First-principles data

[PBE0-D3(BJ)//ωB97X-D3(BJ)] the gas-phase dissociative ionization e⁻ + InS → In + S⁺ + 2 e⁻ (remark: not checked against measurements): 0 K thermochemical threshold energy = 13.49 eV
[ωB97M-V//ωB97X-D3(BJ)] the gas-phase dissociative electron attachment e⁻ + CF2Cl2 → CFCl2⁻ + F (remark: not checked against measurements): 0 K thermochemical threshold energy = 2.88 eV
[B2GP-PLYP-D3(BJ)//ωB97X-D3(BJ)] gas-phase dissociative electron attachment e⁻ + AlMe(Me-amd) → AlMe + Me-amd⁻, Me-amd: N,N'-dimethylacetamidinato (remark: not checked against measurements): 0 K thermochemical threshold energy = 1.73 eV
[ωB97M-V//ωB97X-D3(BJ)] gas-phase ion-pair formation e⁻ + HfF4(NHMe2) → HfF3(NHMe2)⁺ + F⁻ + e⁻ (remark: not checked against measurements): 0 K thermochemical threshold energy = 9.18 eV
[r²SCAN-D4//ωB97X-D3(BJ)] gas-phase ion-pair formation e⁻ + Zn(NEtMe)2 → Zn(NEtMe)⁻ + NEtMe⁺ (rearranged) + e⁻ (remark: not checked against measurements): 0 K thermochemical threshold energy = 6.89 eV
[CCSD(T)//ωB97X-D3(BJ)] gas-phase dissociative ionization e⁻ + LaCl2(SMe) → LaCl2⁺ + SMe + 2 e⁻ (remark: not checked against measurements): 0 K thermochemical threshold energy = 9.68 eV
[CCSD(T)//ωB97X-D3(BJ)] reaction GaCl₃(CO)(g) + e⁻ → GaCl₃(g) + CO⁺(g) + 2e⁻ (remark: not checked against measurements): 0 K thermochemical threshold energy = 14.30 eV
[PBE0-D3(BJ)//ωB97X-D3(BJ)] gas-phase dissociative electron attachment e⁻ + CuCp(NCMe) → Cu(NCMe)⁻ (as loosely held pieces) + Cp, NCMe: acetonitrile (remark: not checked against measurements): 0 K thermochemical threshold energy = 2.16 eV
[CCSD(T)//ωB97X-D3(BJ)] dissociative ionization of gas-phase RhCl(PF₃) by electron impact to give Rh(PF₃)⁺ + Cl + 2e⁻ (remark: not checked against measurements; a ground state's spin is unsure): 0 K thermochemical threshold energy = 10.98 eV
[PBE0-D3(BJ)//ωB97X-D3(BJ)] gas-phase electron-impact dissociative ionization TeO₂Br₂ + e⁻ → O⁺ + TeOBr₂ + 2e⁻ (remark: not checked against measurements): 0 K thermochemical threshold energy = 15.78 eV
[ωB97M-V//ωB97X-D3(BJ)] electron-impact ion-pair formation from gas-phase ZnFBr giving ZnBr⁺ and F⁻ (remark: not checked against measurements): 0 K thermochemical threshold energy = 10.44 eV
[B2GP-PLYP-D3(BJ)//ωB97X-D3(BJ)] dissociative (e,2e) reaction of gas-phase VS yielding V⁺ and atomic S (remark: not checked against measurements): 0 K thermochemical threshold energy = 10.80 eV
[r²SCAN-D4//ωB97X-D3(BJ)] gas-phase dissociative electron attachment e⁻ + CH2SiMe3 → SiMe3⁻ + CH2, parent molecule: trimethylsilylmethyl radical (remark: not checked against measurements): 0 K thermochemical threshold energy = 3.46 eV
[CCSD(T)//ωB97X-D3(BJ)] gas-phase dissociative electron attachment e⁻ + GaMe3(PH3) → GaMe2(PH3)⁻ + CH3 (remark: not checked against measurements): 0 K thermochemical threshold energy = 2.41 eV
[B2GP-PLYP-D3(BJ)//ωB97X-D3(BJ)] the gas-phase dissociative ionization e⁻ + HOCl → ClO⁺ + H + 2 e⁻ (remark: not checked against measurements): 0 K thermochemical threshold energy = 14.67 eV
[PBE0-D3(BJ)//ωB97X-D3(BJ)] electron-impact ion-pair formation from gas-phase AsO₂Cl giving AsO₂⁺ and Cl⁻ (remark: not checked against measurements): 0 K thermochemical threshold energy = 9.80 eV